Calculated properties

CO₂/TiN(100) with mixed N/Ti termination was studied in rev-vdW-DF2, where its nearest surface Ti distance from adsorbate O equals 2.22 Å, its nearest surface N distance from adsorbate C equals 1.41 Å, its nearest surface Ti distance from adsorbate C equals 2.63 Å and its O–C bond length in the adsorbate equals 1.28 Å.